Computed values

* chalcopyrite InGaP2: DFT-PBEsol enthalpy of formation -0.30 eV/atom
* Mg2Zn2SnPbO8 (C2/m): DFT-r2SCAN effective mass of electrons 0.27 m_0
* Sr2ZnO3 (Immm): DFT (LDA) lowest optical phonon frequency at Γ (imaginary shown as negative) -34.15 1/cm
* YTeI (P4/nmm): vdW-DF2 enthalpy of formation -1.24 eV/atom